Calculated properties

## Fe6Co3Pt2Ni (P4mm)
MS-B86bl results
electronic density of states near the Fermi level (within about 0.4 eV): 0.655 states/eV per atom
spin polarization near EF: -54.11 %
maximum local spin moment: 3.112 μB

## YPd9In2 (P4/mmm), Cu_Pd (site 4 of 4), on 1 of 18 sublattice sites
r2SCAN meta-GGA results
electronic density of states near the Fermi level (within about 0.4 eV): 0.541 states/eV per atom

## Sr2Pd4GeAs3 (P-4m2), neutral As vacancy (4-fold site), 30-atom cell, from the pure elements
BEEF-vdW results
remark: doubtful: it includes the strain energy of another functional's geometry
formation energy: 0.88 eV

## Pt5InBi (P4/mmm), neutral Va_Pt (12-fold site), 28 atoms per supercell
GGA-PBEsol results
electronic density of states near the Fermi level (within about 0.4 eV): 0.426 states/eV per atom

## Ca2AuO2Br (R-3m)
HSE06 hybrid DFT results
formation energy per atom: -2.12 eV per atom

## θ-TaN (P-6m2), Ba substituting for Ta, 1 in 18
HSE06 hybrid DFT results
electronic density of states near the Fermi level (within about 0.4 eV): 0.160 states/eV per atom

## CeNiAs (P-6m2), neutral Va_Ce, 24 atoms per supercell
PBEsol+SOC results
electronic density of states near the Fermi level (within about 0.4 eV): 2.236 states/eV per atom
total spin moment ms of the cell: 2.442 μB
maximum local spin moment: 0.359 μB
largest single-atom μ_orb (magnitude): 0.292 μB

## Cu3AuAg2In4Sn2 (Fmm2)
DFT-LDA results
electronic density of states near the Fermi level (within about 0.4 eV): 0.333 states/eV per atom
ΔH_mix relative to Au2AgIn2Sn (P-4m2) and Cu2AgIn2Sn (P-4m2): 2.329 meV/atom

## PbFCl-type CeOCl (P4/nmm), neutral O vacancy, 24-atom cell, from the pure elements
SevenNet-0 (machine-learned potential) results
formation energy: 6.72 eV

## Ir6Al2B (Fm-3m), (111) face, thickness t = 9.1 Å
r2SCAN meta-GGA results
average nearest-neighbor distance: 2.181 Å
height difference between the highest and lowest nuclei in the film: 6.709 Å
min. internuclear distance: 2.005 Å

## TiTa2NbC4 (R3m), neutral Ti_Ta (site 2 of 2), relative to the pure elements, supercell of 32 atoms
r2SCAN meta-GGA results
formation energy: -1.04 eV

## Pt5PdCu4 (P4/mmm)
MACE-MPA-0 (machine-learned potential) results
lowest zone-centre optic mode frequency (negative when imaginary): 40.64 cm^-1